First-principles data

InY3C2 (Cmcm)
functional: DFT (r2SCAN)
magnetic moment: 0.00 μ_B/atom

Cd3Sb2O8 (P-1)
functional: DFT (r2SCAN)
magnetic moment: 0.00 μ_B/atom

Sn21Au2Ba4 (Fmm2)
functional: DFT (r2SCAN)
magnetic moment: 0.00 μ_B/atom

Nb2CaO4 (Pbcm)
functional: r2SCAN+rVV10
magnetic moment: 0.00 μ_B/atom

Co3RuBe4 (Fmm2)
functional: DFT (r2SCAN)
remark: the magnetic order is undecided
magnetic moment: 0.48 μ_B/atom

NbYO4 (P2/c)
functional: r2SCAN+rVV10
magnetic moment: 0.00 μ_B/atom

LaAl3C3 (P63/mmc)
functional: DFT (r2SCAN)
magnetic moment: 0.00 μ_B/atom

Ac2O3 (C2/m)
functional: DFT (PBEsol)
magnetic moment: 0.00 μ_B/atom

NbZr6ScN8 (Fm-3m)
functional: DFT (PBEsol)
magnetic moment: 0.00 μ_B/atom

Ti6Si2C (P-62m)
functional: DFT (r2SCAN)
magnetic moment: 0.00 μ_B/atom

Nb4SnBa6O18 (R-3m)
functional: DFT (r2SCAN)
magnetic moment: 0.00 μ_B/atom

Fe4Sb2O5C2F20 (P1)
functional: r2SCAN+U+rVV10
magnetic moment: 0.00 μ_B/atom

GaCoFe2 (F-43m)
functional: OFR2
magnetic moment: 1.34 μ_B/atom
measured: GaCoFe2 (L2_1, Fm-3m): saturation moment per atom = 1.27 μB

TlLa2TaMo2O12 (P-1)
functional: DFT (r2SCAN)
magnetic moment: 0.00 μ_B/atom

LiTl2MoF6 (Fm-3m)
functional: r2SCAN+U
remark: the magnetic order is undecided
magnetic moment: 0.30 μ_B/atom

Ta2Ti2Zn2CaO12 (R-3)
functional: hybrid DFT (HSE06)
magnetic moment: 0.00 μ_B/atom

Ga4Sb3Se4 (P312)
functional: r2SCAN+rVV10
magnetic moment: 0.00 μ_B/atom

VMnTb2O8 (I-4m2)
functional: r2SCAN+rVV10
remark: 4f moments left out; the magnetic order is undecided
magnetic moment: 0.17 μ_B/atom

WSiP3 (R3m)
functional: rev-vdW-DF2
magnetic moment: 0.00 μ_B/atom

TiTl4O3S (P2_1/m)
functional: r2SCAN+rVV10
magnetic moment: 0.00 μ_B/atom

Ta2Ca2O7 (P2_1)
functional: DFT (r2SCAN)
magnetic moment: 0.00 μ_B/atom

Ir3Sn2Sb (Cmcm)
functional: r2SCAN+rVV10
magnetic moment: 0.00 μ_B/atom

HfCu2O3 (P6_3cm)
functional: r2SCAN+U
magnetic moment: 0.00 μ_B/atom

CdGe7P2 (I-4m2)
functional: r2SCAN+rVV10
magnetic moment: 0.00 μ_B/atom

HfMnLa2O6 (P2_1/c)
functional: r2SCAN+U
magnetic moment: 0.00 μ_B/atom

OsTe2 (Pnma)
functional: DFT (r2SCAN)
magnetic moment: 0.00 μ_B/atom

Be3Ni3P (R3m)
functional: DFT (r2SCAN)
magnetic moment: 0.00 μ_B/atom

W7Bi8S14 (P3)
functional: r2SCAN+rVV10
magnetic moment: 0.00 μ_B/atom

Bi2Ca3NaN4 (Pmmm)
functional: DFT (r2SCAN)
magnetic moment: 0.00 μ_B/atom

Co12Fe11B6 (Fm-3m)
functional: DFT (r2SCAN)
magnetic moment: 1.64 μ_B/atom

La9BiP6S2 (P-3m1)
functional: DFT (r2SCAN)
magnetic moment: 0.00 μ_B/atom

Sr2N (R-3m)
functional: DFT (r2SCAN)
magnetic moment: 0.00 μ_B/atom